DFT results

ordered Hg0.25Cd0.75Te in P-43m by r2SCAN+rVV10 => heat of formation -0.42 eV/atom
WSiO5 in P4/n by DFT-r2SCAN => total (electronic + ionic) dielectric constant ε_0 for screening of a point charge 9.5